DFT results

Q: What does PBE+D3 give for a 2D sheet of Sb2STe2 (+0.75% in-plane biaxial strain) (remark: doubtful)?
A: The ionization energy is 6.26 eV.